Calculations on a free-standing (110) film of 8 cation layers cut from polar orthorhombic (Pca21) HfO2 (polar axis c, 1×2 cell, bare) with r²SCAN+rVV10 (remark: this method missed its lab check) yield a relative change in interlayer spacing from the bulk value for cation layers 1 and 2 (layer 1 at the surface, mean of the two faces) of -17.4 %, a relative change in interlayer spacing from the bulk value for cation layers 2 and 3 (layer 1 at the surface, mean of the two faces) of 7.9 %, a relative change in interlayer spacing from the bulk value for cation layers 3 and 4 (layer 1 at the surface, mean of the two faces) of -5.6 % and a relative change in interlayer spacing from the bulk value for cation layers 4 and 5 (layer 1 at the surface, mean of the two faces) of 3.3 %.